{"formula": "CuTa2O6", "sg": "P4_2/mnm", "case": "(100) slab", "xc": "r2SCAN+U+rVV10", "surface formation energy [J/m²]": 1.31}
{"formula": "RbYO2", "sg": "R-3m", "case": "(10-11) slab", "xc": "r2SCAN+rVV10", "surface formation energy [J/m²]": 0.98}
{"formula": "Gd2V2O2Se3", "sg": "C2/m", "case": "(10-1) slab", "xc": "r²SCAN", "surface formation energy [J/m²]": 0.84}
{"formula": "In2GaAlAs4", "sg": "R3m", "case": "(11-26) surface", "xc": "r2SCAN+rVV10", "remark": "may be polar", "surface formation energy [J/m²]": 0.96}